The (112̄0) surface plane of rhombohedral Al₅Co₂ (R3̄m, #166) (4.1 Å film) was studied in MACE-MPA-0 (machine-learned potential), where its surface energy equals 1.45 J/m2.
Within HLE17, Pd substituting for Ni in NiWO4 (P2/c) (25% Pd) (remark: not the ground state) is found to have a net spin moment of the cell of 4 μB and a largest spin moment on one atom of 1.626 μB.
Within N12, the (11-20) surface of Nb2CuC (P63/mmc) (6.2 Å film) is found to have a work function of 2.99 eV.
Within r²SCAN, Li substituting for Zn (next to 4 Ag, 2 Al and 6 Zn) in Ag2Zn5Al (I4/mmm) (1 in 20) is found to have a substitution energy of -0.79 eV.
Within r²SCAN, a Ge(Mg)⁰ center in tetragonal La₂MgGe₂ (P4/mbm, #127) (30-atom cell) is found to have a mean outward shift of the defect site's first shell of neighbours of 0.065 Å and a largest shift of a host atom of 0.224 Å.
Within r²SCAN, tetragonal AgMo₇ (P4/mmm, #123) is found to have a lattice constant a of 6.301 Å and a lattice constant c of 3.192 Å.
Zr3Ni2Si4 (C2/m) was studied in SevenNet-l3i5 (machine-learned potential) (remark: without LO-TO splitting), where its top optical phonon equals 408 cm-1.
hexagonal Mo₃NbS₄Se₄ (P6̄m2, #187) was studied in HSE06+D3(BJ), where its energy of formation equals -0.93 eV/atom.
Within r2SCAN+SOC, tetragonal PtRh₂ (I4/mmm, #139) is found to have a density of states within about 0.2 eV of the Fermi level of 1.470 states/eV per atom and a mean Fermi velocity of 4.200 10⁵ m/s.
The (0001) surface plane of rhombohedral Ti₆ZrGe₄ (R3̄m, #166) (7.0 Å film) was studied in r²SCAN, where its density of states within about 0.2 eV of the Fermi level equals 1.248 states/eV per atom.
orthorhombic WZrGe (Pnma, #62) was studied in HSE06, where its density of states within about 0.4 eV of the Fermi level equals 0.328 states/eV per atom.
Within HSE06, the (100) surface plane of orthorhombic GaNi₂La₂ (Cmmm, #65) (3.9 Å film) (remark: doubtful: it includes the strain energy of another functional's geometry) is found to have a surface energy of 0.96 J/m2.